{"compound": "hydrogen interstitial close to the amorphous Al2O3/amorphous InGaZn4O7 interface", "system": "distance to interface 2 = 1.7 Å, in a-InGaZn4O7, CN(O) = 1 at q = +1, CN(Zn) = 2 at q = -1", "method": "HSE06", "remark": "one site in one model; one charge is only metastable; its depth differs with its charge; this method missed its lab check", "transition level above valence band of amorphous InGaZn4O7 (+1/0) [eV]": 5.32, "transition level below conduction band of amorphous InGaZn4O7 (+1/0) [eV]": -2.85, "transition level above valence band of amorphous Al2O3 (+1/0) [eV]": 5.47, "transition level below conduction band of amorphous Al2O3 (+1/0) [eV]": -0.04}
{"compound": "hydrogen interstitial close to the amorphous HfO2/amorphous InGaZn4O7 interface", "system": "distance to interface 1 = 4.7 Å, in a-HfO2, CN(O) = 1 at q = +1, CN(Hf) = 3 at q = -1", "method": "r2SCAN", "remark": "one site in one model; one charge is only metastable; the same calculation in HSE06 missed its lab check", "transition level above valence band of amorphous InGaZn4O7 (+1/-1) [eV]": 3.05}